compound & theory & remark & result \\
\hline
Os on 1L 1T-ZrS$_2$ (one adsorbed atom) & PBEsol & the same calculation in r2SCAN+rVV10 missed its lab check on barriers; assumes that the spin changes freely along the path & adatom migration barrier for hopping in the most favorable direction 0.722 eV \\
lone Hf ad-atom on W(110) & RPBE & the same calculation in r2SCAN+rVV10 missed its lab check on barriers & adatom migration barrier for hopping in the most favorable direction 0.494 eV \\
Pb on 1L 1T-PtSe$_2$ (one adsorbed atom) & PBEsol & the same calculation in r2SCAN+rVV10 missed its lab check on barriers & adatom migration barrier for hopping in the most favorable direction 0.154 eV \\
lone Na ad-atom on Rh(100) & RPBE & the same calculation in r2SCAN+rVV10 missed its lab check on barriers & adatom migration barrier for hopping in the most favorable direction 0.114 eV \\
single Au adatom on monolayer MoS$_2$ under 3% of biaxial tension & PBEsol & the same calculation in r2SCAN+rVV10 missed its lab check on barriers & adatom migration barrier for hopping in the most favorable direction 0.040 eV \\
single W adatom on monolayer WS$_2$ under 1.5% of biaxial tension & rev-vdW-DF2 & the same calculation in r2SCAN+rVV10 missed its lab check on barriers; a closer site of lower spin may have been missed; the adatom is metastable, as it's lower once it enters or rearranges the surface & adatom migration barrier for hopping in the most favorable direction 0.489 eV \\
single Ni adatom on a bare wurtzite ZnO (10$\bar{1}$0) slab & PBEsol & the same calculation in r2SCAN+rVV10 missed its lab check on barriers; the adatom is metastable, as it's lower once it enters or rearranges the surface; assumes that the spin changes freely along the path & adatom migration barrier for hopping in the most favorable direction 0.529 eV; activation energy for adatom hopping in the second easiest direction 1.316 eV \\
individual W adatom on Cu(100) in the presence of 0.25 ML of coadsorbed I & RPBE & not checked against measurements; the search for paths was incomplete; a lower route may have been missed; a lower site may have been missed; it may sink or react before it hops; the added element's arrangement is assumed & adatom migration barrier for hopping in the most favorable direction 0.502 eV \\
single Re adatom on monolayer MoTe$_2$ & rev-vdW-DF2 & the same calculation in r2SCAN+rVV10 missed its lab check on barriers; the adatom is metastable, as it's lower once it enters or rearranges the surface; it may sink or react before it hops; assumes that the spin changes freely along the path & adatom migration barrier for hopping in the most favorable direction 0.930 eV \\
individual nickel atom adsorbed on the (0001) surface of ruthenium under an equibiaxial compressive strain of 1.5% & PBEsol & not checked against measurements & adatom migration barrier for hopping in the most favorable direction 0.233 eV \\
lone O ad-atom on Au(100) & RPBE & the same calculation in r2SCAN+rVV10 missed its lab check on barriers & adatom migration barrier for hopping in the most favorable direction 0.065 eV \\
a single Ge adatom on Ta(100) & PBEsol & the same calculation in r2SCAN+rVV10 missed its lab check on barriers & adatom migration barrier for hopping in the most favorable direction 2.074 eV; barrier for replacement of a surface-layer atom by the adatom (exchange process) 2.373 eV \\
a single Mn adatom on bare RuAl(110) & r²SCAN+rVV10 & this method missed its lab check on barriers; the program warned about an electronic state; the slab's magnetism may be an artefact & adatom migration barrier for hopping in the most favorable direction 0.585 eV \\
a single W adatom on Mo(110) with Zr in a quarter of its top layer & RPBE & not checked against measurements; the added element's arrangement is assumed & adatom migration barrier for hopping in the most favorable direction 2.025 eV \\
lone Rh ad-atom on Re(0001) & PBEsol & the same calculation in r2SCAN+rVV10 missed its lab check on barriers & adatom migration barrier for hopping in the most favorable direction 0.590 eV \\
lone Ge ad-atom on Ag(100) & r²SCAN+rVV10 & this method missed its lab check on barriers & adatom migration barrier for hopping in the most favorable direction 0.770 eV; barrier for replacement of a surface-layer atom by the adatom (exchange process) 0.571 eV \\